First-principles data

When TlCr(PO$_4$)$_2$ in R$\bar{3}$ is calculated with HSE06, the maximum absolute site-projected moment within Cr spheres is 1.71 μ_B, the maximum absolute site-projected moment within Tl spheres is 0.29 μ_B and the maximum absolute site-projected moment within O spheres is 0.20 μ_B.
When Ca$_2$Mn(BO$_3$)$_2$ in C2/m is calculated with HSE06, the maximum absolute site-projected moment within Mn spheres is 4.24 μ_B.
When FeV$_2$(PO$_4$)$_3$ in P$\bar{1}$ is calculated with HSE06, the maximum absolute site-projected moment within Fe spheres is 3.57 μ_B and the maximum absolute site-projected moment within V spheres is 1.51 μ_B.
When Tl2RhF6 in P-3m1 is calculated with HSE06, the maximum absolute site-projected moment within Rh spheres is 0.63 μ_B.
When Sr$_2$MgSbO$_6$ in R$\bar{3}$ is calculated with HSE06, the maximum absolute site-projected moment within O spheres is 0.22 μ_B.
We ran HSE06 on Rb$_2$SrV$_3$F$_{12}$ in C2/m and found that its maximum absolute site-projected moment within V spheres is 2.18 μ_B.
When NaSeBr$_4$ in P$\bar{1}$ is calculated with HSE06, the maximum absolute site-projected moment within Se spheres is 0.31 μ_B.
When La(SeO$_3$)$_2$ in P2$_1$/c is calculated with HSE06, the maximum absolute site-projected moment within O spheres is 0.19 μ_B.